1. Y2LaCu (space group P4mm): PET-OMat-S (machine-learned potential) shear modulus (Hill average) 18.77 GPa, Young's modulus (Hill average) 48.81 GPa, elastic constant C11 69.28 GPa, elastic constant C12 25.29 GPa, elastic constant C13 32.83 GPa, elastic constant C33 48.53 GPa
2. Hg3SSe2 (space group I-4m2): Stillinger-Weber (force field) shear modulus (Hill average) 20.38 GPa, Young's modulus (Hill average) 54.59 GPa, elastic constant C11 86.47 GPa, elastic constant C12 37.09 GPa, elastic constant C13 46.37 GPa, elastic constant C33 76.79 GPa
3. Hf₃RuCN₃ (space group Pm-3m): MACE-MPA-0 (machine-learned potential) shear modulus (Hill average) 135.5 GPa, Young's modulus (Hill average) 345.8 GPa, elastic constant C11 489.8 GPa, elastic constant C12 141.1 GPa, elastic constant C44 114.4 GPa, Poisson's ratio (Hill average) 0.276
4. Ba-Mg-Zn-Al compound BaMgZn₂Al₂ (space group P-3m1): MACE-MPA-0 (machine-learned potential) shear modulus (Hill average) 22.19 GPa, Young's modulus (Hill average) 56.50 GPa, elastic constant C11 87.30 GPa, elastic constant C12 30.12 GPa, elastic constant C13 22.05 GPa, elastic constant C33 59.40 GPa